Simulation summary

Compound & Space group & Functional & ion-clamped dielectric constant & Real part of the refractive index & Birefringence & Below-gap reflectance & Optical polarizability [Å³ per formula unit] \\
\hline
tristrontium magnesium disilicate & P$\bar{3}$m1, No. 164 & HSE06 & 2.99 & 1.73 & 0.041 & 0.072 & 17.0 \\